Computed values

Bi3W2SbO12 (space group P1) / DFT-r2SCAN (remark: signs depend on the cell's orientation) / piezoelectric tensor component e31: 0.41 C m⁻² / piezoelectric tensor component e32: 1.31 C m⁻² / piezoelectric tensor component e33: -1.38 C m⁻² / piezoelectric tensor component e34: 0.67 C m⁻² / piezoelectric tensor component e35: -0.20 C m⁻² / piezoelectric tensor component e36: 0.18 C m⁻²